Calculated properties

| Formula | System | Method | Energy of mixing from CdZnCl4 and HgZnCl4 as such sheets [meV/atom] |
|---|---|---|---|
| cadmium mercury zinc chloride (CdHgZn₂Cl₈) | sheet | DFT-PBE | 0.678 |